Computed values

compound  symmetry  system  theory  remark  substitutional energy [eV]
AgIn3  P63/mmc  Co substituting for Ag, 1 in 6  PBEsol  -  0.9
alpha′-Ag3In  Pm-3m  Sn substituting for In, 1 in 8  PBEsol  -  0.2
In5GaN4As2  P31m  Si substituting for As, 1 in 6  PBEsol  -  1.5
Hf2ZrTiO8  #21  N at the O position (next to 1 Hf, 1 Ti and 1 Zr), substituted fraction x = 1/32  RPBE  doubtful: it includes the strain energy of another functional's geometry  4.8
La2O3  #12  Cl at the O position (12-fold site), -4.5% biaxial strain in the (11-20) plane, 1/15 doping  SevenNet-0 (machine-learned potential)  -  2.8
Ga4AsPSb2  #6  S at the P position, substituted fraction x = 1/4  MACE-MPA-0+D3(BJ) (machine-learned potential)  -  -0.2
sinoite (Si2N2O)  -  S at the N position, substituted fraction x = 1/12  PBEsol  doubtful: it includes the strain energy of another functional's geometry  4.9
GaAl7N8  Cmmm  Pb substituting for Al (site 1 of 4), 1 in 14  r2SCAN  doubtful: it includes the strain energy of another functional's geometry  9.7
ordered In0.8Al0.2P  #82  Te at the P position (next to 4 In), substituted fraction x = 1/15  PET-MAD-S 1.6 (machine-learned potential)  -  0.2
NaAlSi  P4/nmm  Ga substituting for Al, 1 in 8  r2SCAN  -  0.3
ordered InAs0.5P0.5  #115  Si at the As position, substituted fraction x = 1/8  PET-OMAD-S (machine-learned potential)  -  1.3
MoPt2-type WPt2  -  Nb at the W position, substituted fraction x = 1/9  PBEsol  -  -1.2
ordered Ge0.1Si0.9  #160  Al at the Si position (site 9 of 9), substituted fraction x = 1/36  LDA  -  0.9
Pt4TeS3Se4  P3m1  Br substituting for Se (site 2 of 2), 1 in 12  PBEsol  -  0.3
AlGaS2Te  #44  I at the Te position (next to 2 Ga), substituted fraction x = 1/6  MACE-MPA-0 (machine-learned potential)  -  0.4
Sr2NCl  R-3m  C substituting for N, 1 in 7  PBE  -  3.6
GaAlN2  C222  Pb substituting for Al, under -0.5% of biaxial strain in the (110) plane ({100} on the underlying cubic axes), 1 in 8  PBE  -  6.3
LiAlO2  #92  Zn at the Li position, substituted fraction x = 1/8  PET-OMat-S+D3(BJ) (machine-learned potential)  -  3.8
fluorite-type SrCl2  Fm-3m  Br substituting for Cl, 1 in 16  revPBE  -  0.6
ZrGe3O8  #71  Bi at the Ge position (site 2 of 2), substituted fraction x = 1/6  vdW-DF-cx  doubtful: it includes the strain energy of another functional's geometry  3.3
LiInTi2O6  #146  Al at the In position, substituted fraction x = 1/4  PET-OMat-S (machine-learned potential)  -  -3.1
wurtzite InP  -  Si at the In position, substituted fraction x = 1/18  LDA  doubtful  0.8
In6Ga6TeS2Se9  #157  Bi at the Se position (site 1 of 4), substituted fraction x = 1/9  PET-OMAD-S+D3(BJ) (machine-learned potential)  -  2.0
ordered In0.25Ga0.75Te  #156  Cd at the In position, substituted fraction x = 1/4  LDA  doubtful: it includes the strain energy of another functional's geometry  0.6